Q: What does rev-vdW-DF2//r²SCAN+rVV10 give for the etch step (*NH)(*O)2SiF + HF(g) + NH3(g) → (*O)2SiF2···*NH2 + NH3(g) (HF adding across the Si-N back bond, with NH3 as the proton's relay; NH in place of one of the site's O neighbours) on α-cristobalite SiO2(101) with 4.9 single silanols per nm² (1.63 nm² cell) (remark: not checked against measurements; a proton is already shared or passed in the adsorbed state)?
A: The combined adsorption energy of the two reactant molecules before reaction (negative = exothermic) is -1.55 eV.

Q: What does PBEsol on HSE06 geometries give for an O vacancy (charge 0; 1.1 Å into the amorphous In3GaZn2O8 from the interface; nearest its centre are Ga at 1.8 Å, In at 1.9 Å and O at 2.7 Å) in a stack of amorphous In3GaZn2O8 capped with amorphous Al2O3 (remark: atoms' shifts narrowly missed their lab check; one small model of the interface; includes a wider rearrangement of the stack; atoms move off their sites)?
A: The defect-induced Ga 2p core-level binding-energy shift without final-state effects, for an individual atom 1.8 Å from the defect centre is 0.18 eV, the defect-induced In 3d core-level binding-energy shift without final-state effects, for an individual atom 1.9 Å from the defect centre is 0.17 eV, the defect-induced O 1s core-level binding-energy shift without final-state effects, for an individual atom 2.7 Å from the defect centre is 0.06 eV, the defect-induced O 1s XPS binding energy shift in the initial-state approximation for an atom located 2.9 Å from the center of the defect, ranked 3rd of the 3 types there in descending order of value is -0.09 eV, the defect-induced O 1s XPS binding energy shift in the initial-state approximation for an atom located 2.9 Å from the center of the defect, ranked 2nd of the 3 types there in descending order of value is 0.00 eV and the defect-induced O 1s core-level binding energy shift (initial-state approximation, single atom at 2.9 Å from the defect centre, highest-valued of 3 groups there) is 0.26 eV.

Task: estimate the r²SCAN with a full core hole result for an O atom (neighbours In at 2.07 Å (which has 6 O), In at 2.14 Å (5 O), In at 2.23 Å (6 O), In at 2.33 Å (6 O)) in amorphous indium zinc oxide with an atomic In:Zn ratio of 2:1 (pristine structure from quench run 6, 1 eV line broadening, absolute energy scale set by the measured peak of ZnO) (remark: such values missed their lab check; a learned potential made the glass).
Answer: O K-edge absorption onset at a cross section of 0.25 Mb 531.64 eV, O K-edge XAS centroid (528–548 eV) 538.39 eV, 1st peak energy in O K-XANES (of 2 peaks) 533.4 eV and E_peak (O K-edge XAS, 2nd of 2 peaks) 539.0 eV

Task: estimate the transition-state theory with Eckart tunneling on ωB97M-V//ωB97X-D3(BJ) result for RhCl(PF3) + H2S → RhH(SH)Cl(PF3) (gas phase, oxidative addition) (remark: this method missed its lab check on rates; in ωB97M-V at 300 °C it's limited by collisions, so only an upper bound; part of the path wasn't followed, so the barrier may be higher; needs a change of spin, so may be far slower; another path, which needs no crossing of spins, may set the rate; overstated, as the saddle lies below the reactants; may be far slower at low pressure).
Answer: base-10 logarithm of the high-pressure-limit probability of reaction per collision on the singlet potential energy surface at 100 °C 0.0, base-10 logarithm of the high-pressure-limit probability of reaction per collision on the singlet potential energy surface at 200 °C 0.0, base-10 logarithm of the high-pressure-limit probability of reaction per collision on the singlet potential energy surface at 300 °C 0.0 and base-10 logarithm of the high-pressure-limit probability of reaction per collision on the singlet potential energy surface at 400 °C -0.1

Q: What does r²SCAN give for a regular Si-Si bond near the interface of SiO2 on relaxed Si0.75Ge0.25(001) (1.3 Å into the Si0.75Ge0.25 from interface 2, at a site bonded to 2 O + 2 Si, Fermi level at the VBM of Si0.75Ge0.25) (remark: one site in one model; not checked against measurements)?
A: The relative formation energy at q = 0, referenced to the neutral site as built is 0.00 eV.

Q: What does r²SCAN+rVV10//rev-vdW-DF2 give for the reaction Ni(Me-amd)* → Ni* + Me-amd* on Al-terminated Ni2Al3(10-11) (Me-amd: N,N'-dimethylacetamidinate) (remark: this method puts whole depositions too far uphill)?
A: The reaction energy at infinite separation of the adsorbed species is -0.15 eV.

Task: estimate the r²SCAN molecular dynamics result for the recoil ejection of As from the surface of GaAs(100)-(2×2), ending in As-S pairs (kick along the outward normal to the As atom, which has 2 As-Ga and 1 As-S bonds to the surface and is outermost, 1.28 nm² cell at 0 K, one trajectory after a recoil of 6.679 eV).
Answer: outward normal displacement of As at t = 286.47 fs 3.52 Å

Task: estimate the ωB97M-V/SMD//B3LYP-D4 result for the second transition state of water-phase Si-N scission in the silicon nitride model Si(NHSiH3)2(NH2)-NHSiH3 by a HF/H3PO4 etchant (3 further explicit waters, etchant at 1 mol/L, its parts already together, associative path; at this point: H transfer).
Answer: WBI(Si–N_leaving) 0.62, IAO atomic charge at the Si centre 1.75 e and IAO charge on the leaving N -1.09 e

Task: estimate the r²SCAN result for a periodically ordered alloy containing 1 Te_Si per 16 Si lattice sites in Si in Fd-3m (Si15Te (R3m), uncharged cell, stretched in the [111] direction with all other strains free to relax) (remark: the cell distorts with no load, and only one orientation of that was followed; a metastable form, as the cell has a lower one with no load).
Answer: transverse strain along [1-10] at 1% tensile strain -0.2 %, transverse strain along [1-10] at 2.5% tensile strain -0.5 %, transverse strain along [1-10] at 5% tensile strain -1.0 %, transverse strain along [1-10] at 7.5% tensile strain -1.4 %, transverse strain along [1-10] at 10% tensile strain -1.6 % and transverse strain along [1-10] at 12.5% tensile strain -1.8 %

Task: estimate the r²SCAN+rVV10 result for a 3-atom Mn cluster on the bare MgO(100) surface (no reaction with the surface) (remark: this method missed its lab check).
Answer: relative energy of the upright or heaped isomer with respect to the flat-lying isomer 0.22 eV

Task: estimate the HSE06 result for a Si atom (bonded to 4 O at 1.60 to 1.63 Å; 4.6 Å into the amorphous SiO2 from the interface) in a stack of SiO2 on diamond(111) (remark: one small model of the interface).
Answer: q_Si (IAO, ground state) 1.86 e

Task: estimate the RPBE//r²SCAN+rVV10 result for the ligand transfer F* + AlCl(CH3)2 → CH3* + AlFCl(CH3), which hands CH3 to a top In atom (originally bonded to 6 F; already with 2 CH3 in place of as many F) on InF3 (01-12) (1.17 nm² supercell) (remark: r2SCAN+rVV10 missed its lab check on barriers; a higher saddle may lie on the way; a lower path may exist; other bonds change too; the barrier may be largely the molecule's release from another site).
Answer: energy barrier from the adsorbed state 1.07 eV, energy of the transition state relative to the isolated reactants -0.34 eV, reverse activation barrier relative to the adsorbed products 2.15 eV and highest overall barrier between any state and a later state, with the desorption step counted 1.43 eV